Computed values

[PBEsol] Y2Sc4AlIn3N10 (C2): formation enthalpy = -1.24 eV atom⁻¹